Simulation summary

compound; space group; system; theory; remark; substitution energy [eV]
ordered Ga₀.₂₅Al₀.₇₅P₀.₇₅As₀.₂₅; Pmm2; substitutional tin impurity at the gallium site (Sn_Ga), 1 in 4; DFT-PBE; -; 1.65
TaMoS₂Se₂; P3m1; substitutional chlorine impurity at the selenium site (Cl_Se) (next to 3 Mo), 1 in 8; DFT (LDA); doubtful: it includes the strain energy of another functional's geometry; 0.09
W3MoS4Se4; P3m1; Bi substituting for S (site 3 of 4), 1 in 12; PBE+D3(BJ); -; 2.92
gamma-Ge3N4; Fd-3m; Ga substituting for Ge (4-fold site), 1 in 12; DFT-PBEsol; doubtful: it includes the strain energy of another functional's geometry; 0.97
δ-Al₃Ni₂; -; substitutional zinc impurity at the aluminum site (Zn_Al) (11-fold site), 1 in 18; DFT (LDA); doubtful: it includes the strain energy of another functional's geometry; 0.86
MgMn; Pm3̄m; substitutional zinc impurity at the manganese site (Zn_Mn), 1 in 16; optB88-vdW; doubtful: it includes the strain energy of another functional's geometry; -0.67
ordered AlP₀.₈As₀.₂; R3m; substitutional carbon impurity at the phosphorus site (C_P) (site 1 of 4), 1 in 12; MACE-MPA-0 (machine-learned potential); -; 1.71
TiP-type HfP; -; substitutional sulfur impurity at the phosphorus site (S_P) (site 2 of 2), 1 in 16; PET-OMat-S (machine-learned potential); -; 0.11
ordered Mg₀.₂₅Cd₀.₇₅Te; R3m; substitutional gallium impurity at the cadmium site (Ga_Cd) (site 2 of 3), 1 in 12; DFT-PBEsol; -; 0.93
CoNi₃Si₈; Pmmm; substitutional copper impurity at the nickel site (Cu_Ni) (site 1 of 2), 1 in 6; PET-OMat-S (machine-learned potential); -; 1.69
InGa₂AsSb₂; P3m1; substitutional tin impurity at the gallium site (Sn_Ga) (next to 3 As and 1 Sb), 1 in 8; DFT-PBEsol; -; 0.47
Mo3WS4Se4; R3m; Sb substituting for Se (next to 3 Mo), 1 in 8; SevenNet-l3i5+D3(BJ) (machine-learned potential); -; 1.35
chalcopyrite CuBS₂; -; substitutional germanium impurity at the boron site (Ge_B), 1 in 8; PBE+D3; -; 1.85
Ce₂ZrS₆; P3̄m1; substitutional lanthanum impurity at the cerium site (La_Ce), 1 in 8; DFT-PBEsol; -; 0.00
ordered ZnSe₀.₄Te₀.₆; Cm; substitutional indium impurity at the zinc site (In_Zn) (site 1 of 5), 1 in 15; PET-MAD-S 1.6 (machine-learned potential); -; 0.60
KAlF₄; I4̄m2; substitutional lead impurity at the potassium site (Pb_K), 1 in 8; PBE+D3(BJ); doubtful: it includes the strain energy of another functional's geometry; 4.68
ordered In₀.₅Al₁.₅O₃; R3; substitutional silicon impurity at the aluminum site (Si_Al) (site 1 of 3), 1 in 12; RPBE; doubtful: it includes the strain energy of another functional's geometry; 3.18
ordered Zr₀.₅Ti₀.₅O₂; I4̄m2; substitutional scandium impurity at the titanium site (Sc_Ti), under -1% of biaxial strain in the (001) plane, 1 in 5; PET-OMat-S+D3(BJ) (machine-learned potential); -; 0.54
vacancy-ordered double perovskite Cs₂SnCl₆; -; substitutional rubidium impurity at the cesium site (Rb_Cs), 1 in 8; DFT-PBE; -; 0.20
MoSi₅C₆; Cm; substitutional phosphorus impurity at the carbon site (P_C) (site 6 of 6), 1 in 18; DFT-r2SCAN; -; -0.34
ordered AlP₀.₂As₀.₄Sb₀.₄; P1; substitutional sulfur impurity at the arsenic site (S_As) (site 1 of 2), 1 in 6; PET-OMat-S (machine-learned potential); -; -0.19
SnCoO₂; R3̄m; substitutional indium impurity at the tin site (In_Sn), 1 in 7; DFT-r2SCAN; doubtful: it includes the strain energy of another functional's geometry; -0.61
fluorite-type PtGa2; Fm-3m; Zn substituting for Ga, 1 in 16; DFT-PBEsol; -; 0.36
In3PSb2; P3m1; Sn substituting for In (next to 4 Sb), 1 in 12; optB88-vdW; doubtful: it includes the strain energy of another functional's geometry; 0.48